- rhombohedral HgNi3SbO8 in R-3m, no. 166: r2SCAN+U theoretical density 5.61 g/cm3, energy relative to competing phases 89 meV atom⁻¹, density of states at the Fermi level 0.16 per eV per atom
- tetragonal Li3BAs2Se8 in P-4, no. 81: r2SCAN theoretical smallest direct gap 1.34 eV